First-principles data

When the (010) surface of TaVO5 (P21/m) (3.7 Å film) is calculated with vdW-DF2, the calculated smallest valence-to-conduction band gap at the same k-point is 1.872 eV.